DFT results

NaFe5O8 (space group Cm), transition: Néel; r2SCAN linear response; Curie-Weiss temperature from linear response -1501 K
LaNbS3 (space group Pnma); r2SCAN linear response; Curie-Weiss temperature from linear response -116 K
Fe2O3 (space group C2/m); r2SCAN linear response; Curie-Weiss temperature from linear response -1378 K; mean-field Curie temperature from linear-response theory 1307 K; D_sw (linear response) 960 meV Å² [experimental value: Fe2O3 (α, R-3c): Curie-Weiss temperature -2940 K (from susceptibility well above the Néel temperature)]